First-principles data

With DFT (PBEsol), we obtain for rhombohedral rubidium barium tin iodide (Rb₂BaSnI₆) (R3, rhombohedral) a static k value of 10. Calculations on rhombohedral WS₂ (uniaxially strained by -0.5% along [112̄0]) with HSE06+D3(BJ) yield a computed Eg (direct) of 2.366 eV. In experiments on unstrained WS2 (3R, R3m), the smallest direct gap is 2.06 eV (77 K, A exciton transition energy, exciton binding not added).